Q: What does HISS + transition-state theory with r2SCAN prefactors give for Cl-doped amorphous Ga-Zn-O (one Cl_O, Ga:Zn = 5:1) (mean across sites) (remark: a learned potential made the glass; not checked against measurements; a lower hop is often missed; one hop doesn't show how mobile it is)?
A: The log10 of the Cl hopping rate in s⁻¹ over the lowest barrier, charge state +1, at 100 °C is -9.5, the log10 of the Cl hopping rate in s⁻¹ over the lowest barrier, charge state +1, at 250 °C is -3.0 and the log10 of the Cl hopping rate in s⁻¹ over the lowest barrier, charge state +1, at 400 °C is 0.5.